glassy In2O3, In atom (bonded to 6 O; to 5 O without the defect; 2.63 Å from the defect) at interstitial H (charge -1; as a hydroxyl; nearest metals In at 2.6 Å, In at 2.7 Å, In at 2.8 Å, In at 2.9 Å and In at 2.9 Å) / r2SCAN (remark: such values missed their lab check, which had only other elements; a learned potential made the glass; it may ionize in a larger cell; metals trap two of the electrons, and in HSE06 such forms are almost never as stable as charge +1; includes a lasting rearrangement of the glass) / quadrupole coupling C_Q of ¹¹⁵In: -332 MHz / field-gradient asymmetry η: 0.15
a-In–Ga–Zn–O with cation ratio In:Ga:Zn = 2:1:3, In atom (bonded to 5 O; 2.84 Å from the defect) at interstitial H (charge -1; as a hydroxyl; nearest metals In at 2.5 Å, Zn at 2.7 Å, In at 2.8 Å, In at 2.8 Å and In at 3.1 Å) / HSE06 on r²SCAN geometries (remark: such values missed their lab check, which had only other elements; a learned potential made the glass; it may ionize in a larger cell; metals trap two of the electrons, and in HSE06 such forms are almost never as stable as charge +1; includes a lasting rearrangement of the glass) / quadrupole coupling C_Q of ¹¹⁵In: 148 MHz
a-In–Ga–Zn–O with cation ratio In:Ga:Zn = 3:1:1, In atom (bonded to 6 O; 3.35 Å from the defect) at an O vacancy holding one H (charge +1; as H on metal; the missing O was bonded to 2 In, 1 Ga and 1 Zn; nearest metals Ga at 1.9 Å, In at 2.4 Å, In at 2.5 Å, Zn at 2.6 Å and In at 3.4 Å) / LAK on r²SCAN geometries (remark: such values missed their lab check, which had only other elements; a learned potential made the glass) / quadrupole coupling C_Q of ¹¹⁵In: 242 MHz
glassy InGaZnO4, In atom (bonded to 5 O; 2.85 Å from the defect) at interstitial H (charge -1; as a hydroxyl; nearest metals Zn at 2.4 Å, Zn at 2.6 Å, In at 2.8 Å, In at 2.8 Å and In at 2.9 Å) / LAK on r²SCAN geometries (remark: such values missed their lab check, which had only other elements; a learned potential made the glass; it may ionize in a larger cell; metals trap two of the electrons, and in HSE06 such forms are almost never as stable as charge +1) / quadrupole coupling C_Q of ¹¹⁵In: -276 MHz
a-In–Ga–Zn–O with cation ratio In:Ga:Zn = 5:1:3, In atom (bonded to 5 O; to 6 O without the defect; 2.35 Å from the defect) at an O vacancy holding two H (charge +2; as one H on metal and a hydroxyl; the missing O was bonded to 3 In and 1 Ga; nearest metals Ga at 1.8 Å, In at 2.3 Å, In at 2.3 Å, In at 2.3 Å and In at 3.5 Å) / r2SCAN (remark: such values missed their lab check, which had only other elements; a learned potential made the glass) / quadrupole coupling C_Q of ¹¹⁵In: 152 MHz / field-gradient asymmetry η: 0.34
a-In–Ga–Zn–O with cation ratio In:Ga:Zn = 10:1:1, In atom (with a share of the trapped electrons; neighbours O at 2.12, 2.16, 2.16 and 2.16 Å; nearest metal Ga at 2.81 Å; 5.45 Å from the defect) at interstitial H (charge -1; as a hydroxyl; nearest metals In at 2.6 Å, Ga at 2.7 Å, In at 2.7 Å, In at 2.7 Å and In at 2.8 Å) / LAK on r²SCAN geometries (remark: such values missed their lab check, which had only other elements; a learned potential made the glass; it may ionize in a larger cell; metals trap two of the electrons, and in HSE06 such forms are almost never as stable as charge +1) / quadrupole coupling C_Q of ¹¹⁵In: -141 MHz / field-gradient asymmetry η: 0.57
a-In–Ga–Zn–O with cation ratio In:Ga:Zn = 2:1:1, In atom (bonded to 5 O at 2.08 to 2.20 Å), quenched sample no. 6, free of defects / r²SCAN with semicore states (remark: such values missed their lab check, which had only other elements; a learned potential made the glass) / quadrupole coupling C_Q of ¹¹⁵In: 73 MHz
a-In–Ga–Zn–O with cation ratio In:Ga:Zn = 4:2:3, In atom (bonded to 5 O; 2.59 Å from the defect) at interstitial H (charge +1; as a hydroxyl; nearest metals Zn at 2.4 Å, In at 2.5 Å, Zn at 2.5 Å, In at 2.6 Å and In at 2.6 Å) / r2SCAN (remark: such values missed their lab check, which had only other elements; a learned potential made the glass; the sign means little, as η is near 1) / quadrupole coupling C_Q of ¹¹⁵In: -197 MHz / field-gradient asymmetry η: 0.93
amorphous In-Ga-Zn oxide (In:Ga:Zn = 3:1:2), In atom (bonded to 6 O; 2.61 Å from the defect) at interstitial H (charge +1; as a hydroxyl; nearest metals In at 2.6 Å, In at 2.6 Å, In at 2.7 Å, In at 3.1 Å and In at 3.3 Å) / LAK on r²SCAN geometries (remark: such values missed their lab check, which had only other elements; a learned potential made the glass) / quadrupole coupling C_Q of ¹¹⁵In: 182 MHz
amorphous indium-zinc oxide (1:1 In:Zn), In atom (bonded to 5 O; 2.74 Å from the defect) at an O vacancy holding one H (charge +1; as H on metal; the missing O was bonded to 3 In and 1 Zn; nearest metals Zn at 2.0 Å, In at 2.2 Å, In at 2.2 Å, In at 2.7 Å and Zn at 3.3 Å) / HSE06 on r²SCAN geometries (remark: such values missed their lab check, which had only other elements; a learned potential made the glass) / quadrupole coupling C_Q of ¹¹⁵In: -280 MHz
amorphous In-Ga-Zn oxide (In:Ga:Zn = 1:3:6), In atom (bonded to 5 O; 3.66 Å from the defect) at an O vacancy (charge 0; the missing O was bonded to 1 In, 1 Ga and 1 Zn; nearest metals Ga at 1.7 Å, In at 1.8 Å, Zn at 2.5 Å, Zn at 3.3 Å and Zn at 3.5 Å) / r2SCAN (remark: such values missed their lab check, which had only other elements; a learned potential made the glass) / quadrupole coupling C_Q of ¹¹⁵In: 217 MHz / field-gradient asymmetry η: 0.32
a-In–Ga–Zn–O with cation ratio In:Ga:Zn = 4:1:1, In atom (with a share of the trapped electrons; neighbours O at 2.15, 2.15, 2.22 and 2.30 Å; nearest metal In at 2.98 Å; 1.91 Å from the defect) at an O vacancy (charge 0; the missing O was bonded to 4 In; nearest metals In at 1.7 Å, In at 1.9 Å, In at 2.4 Å, In at 2.7 Å and In at 3.5 Å) / LAK on r²SCAN geometries (remark: such values missed their lab check, which had only other elements; a learned potential made the glass) / quadrupole coupling C_Q of ¹¹⁵In: 302 MHz / field-gradient asymmetry η: 0.57
amorphous indium-gallium oxide (1:1 In:Ga), In atom (bonded to 5 O and 1 H; to 6 O without the defect; 2.13 Å from the defect) at an O vacancy holding one H (charge +1; as H on metal; the missing O was bonded to 1 In and 2 Ga; nearest metals Ga at 1.8 Å, Ga at 2.2 Å, In at 2.5 Å, Ga at 2.8 Å and In at 3.6 Å) / r2SCAN (remark: such values missed their lab check, which had only other elements; a learned potential made the glass) / quadrupole coupling C_Q of ¹¹⁵In: 245 MHz / field-gradient asymmetry η: 0.30
amorphous indium-zinc oxide (5:1 In:Zn), In atom (bonded to 5 O at 2.05 to 2.23 Å) (the higher in coupling of 2 such), quenched sample no. 2, free of defects / r²SCAN with semicore states (remark: such values missed their lab check, which had only other elements; a learned potential made the glass) / quadrupole coupling C_Q of ¹¹⁵In: 240 MHz
amorphous In-Zn oxide (In:Zn = 1:3), In atom (bonded to 4 O and 1 H; to 5 O without the defect; 1.86 Å from the defect) at an O vacancy holding one H (charge +1; as H on metal; the missing O was bonded to 1 In and 3 Zn; nearest metals Zn at 1.9 Å, In at 2.1 Å, Zn at 2.3 Å, Zn at 2.8 Å and Zn at 3.2 Å) / HSE06 on r²SCAN geometries (remark: such values missed their lab check, which had only other elements; a learned potential made the glass) / quadrupole coupling C_Q of ¹¹⁵In: -286 MHz
a-In–Ga–Zn–O with cation ratio In:Ga:Zn = 1:3:2, In atom (bonded to 5 O; 2.23 Å from the defect) at an O vacancy (charge 0; the missing O was bonded to 2 In and 1 Ga; nearest metals Ga at 1.6 Å, In at 1.7 Å, In at 2.2 Å, Zn at 2.7 Å and Ga at 2.7 Å) / LAK on r²SCAN geometries (remark: such values missed their lab check, which had only other elements; a learned potential made the glass; the sign means little, as η is near 1) / quadrupole coupling C_Q of ¹¹⁵In: 202 MHz
a-In–Ga–Zn–O with cation ratio In:Ga:Zn = 2:2:1, In atom (bonded to 6 O; 3.49 Å from the defect) at interstitial H (charge -1; as H on metal; nearest metals Ga at 1.6 Å, In at 1.9 Å, Ga at 2.7 Å, Zn at 3.1 Å and Ga at 3.2 Å) / HSE06 on r²SCAN geometries (remark: such values missed their lab check, which had only other elements; a learned potential made the glass; usually not the lowest form at this charge) / quadrupole coupling C_Q of ¹¹⁵In: -200 MHz
amorphous indium-zinc oxide (2:1 In:Zn), In atom (bonded to 5 O; 3.09 Å from the defect) at interstitial H (charge -1; as a hydroxyl; nearest metals In at 2.5 Å, In at 2.8 Å, In at 2.8 Å, In at 3.1 Å and In at 3.4 Å) / r2SCAN (remark: such values missed their lab check, which had only other elements; a learned potential made the glass; metals trap two of the electrons, and in HSE06 such forms are almost never as stable as charge +1; includes a lasting rearrangement of the glass) / quadrupole coupling C_Q of ¹¹⁵In: -182 MHz / field-gradient asymmetry η: 0.45
a-In–Ga–Zn–O with cation ratio In:Ga:Zn = 2:1:2, In atom (bonded to 6 O; 3.56 Å from the defect) at interstitial H (charge -1; as H on metal; nearest metals Ga at 1.6 Å, Ga at 2.1 Å, Zn at 2.9 Å, Ga at 3.2 Å and Ga at 3.2 Å) / HSE06 on r²SCAN geometries (remark: such values missed their lab check, which had only other elements; a learned potential made the glass; usually not the lowest form at this charge; the sign means little, as η is near 1) / quadrupole coupling C_Q of ¹¹⁵In: 211 MHz
amorphous indium-zinc oxide (1:2 In:Zn), In atom (bonded to 6 O at 2.10 to 2.26 Å), quenched sample no. 1, free of defects / r²SCAN with semicore states (remark: such values missed their lab check, which had only other elements; a learned potential made the glass) / quadrupole coupling C_Q of ¹¹⁵In: -179 MHz